r²SCAN run on NiPt₃B₂ (C2/m) finished: bare plasma frequency ω_pl = 5.56 eV, root-mean-square Fermi velocity = 7.17 ×10⁵ m/s, product of electrical resistivity ρ and carrier mean free path λ = 12.0 ×10⁻¹⁶ Ω m², minimum plasma energy ħω_p = 5.36 eV, Drude plasma energy (maximum over directions) = 5.66 eV, resistivity × MFP along the best axis = 11.5 ×10⁻¹⁶ Ω m²
r²SCAN run on AgZnGa (I4mm) finished: bare plasma frequency ω_pl = 8.25 eV, root-mean-square Fermi velocity = 13.8 ×10⁵ m/s, product of electrical resistivity ρ and carrier mean free path λ = 10.3 ×10⁻¹⁶ Ω m², minimum plasma energy ħω_p = 6.38 eV, Drude plasma energy (maximum over directions) = 9.04 eV, resistivity × MFP along the best axis = 8.91 ×10⁻¹⁶ Ω m²
r²SCAN run on La2Rh3AgSb4 (P-4m2) finished: bare plasma frequency ω_pl = 3.68 eV, root-mean-square Fermi velocity = 5.37 ×10⁵ m/s, product of electrical resistivity ρ and carrier mean free path λ = 20.8 ×10⁻¹⁶ Ω m², minimum plasma energy ħω_p = 2.01 eV, Drude plasma energy (maximum over directions) = 4.28 eV, resistivity × MFP along the best axis = 15.4 ×10⁻¹⁶ Ω m²
r²SCAN run on Ti₆FeZn (I4/mmm) finished: bare plasma frequency ω_pl = 2.98 eV, root-mean-square Fermi velocity = 2.24 ×10⁵ m/s, product of electrical resistivity ρ and carrier mean free path λ = 13.8 ×10⁻¹⁶ Ω m², minimum plasma energy ħω_p = 2.20 eV, Drude plasma energy (maximum over directions) = 3.31 eV, resistivity × MFP along the best axis = 11.7 ×10⁻¹⁶ Ω m²
r²SCAN run on Nb₂PdPt₃ (Pmm2) finished: bare plasma frequency ω_pl = 6.08 eV, root-mean-square Fermi velocity = 6.25 ×10⁵ m/s, product of electrical resistivity ρ and carrier mean free path λ = 8.72 ×10⁻¹⁶ Ω m², minimum plasma energy ħω_p = 3.52 eV, Drude plasma energy (maximum over directions) = 8.01 eV, resistivity × MFP along the best axis = 5.17 ×10⁻¹⁶ Ω m²
r²SCAN run on Pt₁₃In₉ (C2/m) finished: bare plasma frequency ω_pl = 3.39 eV, root-mean-square Fermi velocity = 4.87 ×10⁵ m/s, product of electrical resistivity ρ and carrier mean free path λ = 22.7 ×10⁻¹⁶ Ω m², minimum plasma energy ħω_p = 2.70 eV, Drude plasma energy (maximum over directions) = 3.95 eV, resistivity × MFP along the best axis = 17.3 ×10⁻¹⁶ Ω m²
r²SCAN run on Fe5Ni4Cu (P-1) finished: bare plasma frequency ω_pl = 5.78 eV, root-mean-square Fermi velocity = 4.85 ×10⁵ m/s, product of electrical resistivity ρ and carrier mean free path λ = 11.2 ×10⁻¹⁶ Ω m², minimum plasma energy ħω_p = 5.57 eV, Drude plasma energy (maximum over directions) = 5.93 eV, resistivity × MFP along the best axis = 10.5 ×10⁻¹⁶ Ω m²
r²SCAN run on La₃NiPd (P2₁/m) finished: bare plasma frequency ω_pl = 2.20 eV, root-mean-square Fermi velocity = 2.50 ×10⁵ m/s, product of electrical resistivity ρ and carrier mean free path λ = 27.4 ×10⁻¹⁶ Ω m², minimum plasma energy ħω_p = 1.87 eV, Drude plasma energy (maximum over directions) = 2.69 eV, resistivity × MFP along the best axis = 19.5 ×10⁻¹⁶ Ω m²
r²SCAN run on NaRu₂P₂ (I4/mmm) finished: bare plasma frequency ω_pl = 4.04 eV, root-mean-square Fermi velocity = 4.46 ×10⁵ m/s, product of electrical resistivity ρ and carrier mean free path λ = 14.6 ×10⁻¹⁶ Ω m², minimum plasma energy ħω_p = 3.86 eV, Drude plasma energy (maximum over directions) = 4.13 eV, resistivity × MFP along the best axis = 14.2 ×10⁻¹⁶ Ω m²
r²SCAN run on CaYAgSn (F-43m) finished: bare plasma frequency ω_pl = 3.63 eV, root-mean-square Fermi velocity = 5.69 ×10⁵ m/s, product of electrical resistivity ρ and carrier mean free path λ = 22.9 ×10⁻¹⁶ Ω m²
r²SCAN run on Sc8Se3S4 (C2/m) finished: bare plasma frequency ω_pl = 2.62 eV, root-mean-square Fermi velocity = 3.38 ×10⁵ m/s, product of electrical resistivity ρ and carrier mean free path λ = 26.7 ×10⁻¹⁶ Ω m², minimum plasma energy ħω_p = 2.41 eV, Drude plasma energy (maximum over directions) = 2.98 eV, resistivity × MFP along the best axis = 20.8 ×10⁻¹⁶ Ω m²
r²SCAN run on LaCo₃Si₂ (P6/mmm) finished: bare plasma frequency ω_pl = 4.10 eV, root-mean-square Fermi velocity = 5.47 ×10⁵ m/s, product of electrical resistivity ρ and carrier mean free path λ = 16.4 ×10⁻¹⁶ Ω m², minimum plasma energy ħω_p = 2.49 eV, Drude plasma energy (maximum over directions) = 6.17 eV, resistivity × MFP along the best axis = 7.64 ×10⁻¹⁶ Ω m²
r²SCAN+U+rVV10 run on CsAg2MoCl8 (P-1) finished: bare plasma frequency ω_pl = 0.80 eV, root-mean-square Fermi velocity = 1.77 ×10⁵ m/s, product of electrical resistivity ρ and carrier mean free path λ = 150 ×10⁻¹⁶ Ω m², minimum plasma energy ħω_p = 0.30 eV, Drude plasma energy (maximum over directions) = 1.21 eV, resistivity × MFP along the best axis = 69.6 ×10⁻¹⁶ Ω m²
r²SCAN run on Y₄ZrRh₅ (P4/mmm) finished: bare plasma frequency ω_pl = 3.98 eV, root-mean-square Fermi velocity = 4.84 ×10⁵ m/s, product of electrical resistivity ρ and carrier mean free path λ = 16.7 ×10⁻¹⁶ Ω m², minimum plasma energy ħω_p = 3.52 eV, Drude plasma energy (maximum over directions) = 4.77 eV, resistivity × MFP along the best axis = 13.2 ×10⁻¹⁶ Ω m²
r²SCAN run on Pt₃Ge (Imma) finished: bare plasma frequency ω_pl = 1.72 eV, root-mean-square Fermi velocity = 3.10 ×10⁵ m/s, product of electrical resistivity ρ and carrier mean free path λ = 53.7 ×10⁻¹⁶ Ω m², minimum plasma energy ħω_p = 1.65 eV, Drude plasma energy (maximum over directions) = 1.79 eV, resistivity × MFP along the best axis = 49.2 ×10⁻¹⁶ Ω m²
r²SCAN+U run on Eu₂Cr₂O₇ (C2/m) finished: bare plasma frequency ω_pl = 0.78 eV, root-mean-square Fermi velocity = 0.60 ×10⁵ m/s, product of electrical resistivity ρ and carrier mean free path λ = 57.8 ×10⁻¹⁶ Ω m², minimum plasma energy ħω_p = 0.55 eV, Drude plasma energy (maximum over directions) = 0.96 eV, resistivity × MFP along the best axis = 40.4 ×10⁻¹⁶ Ω m²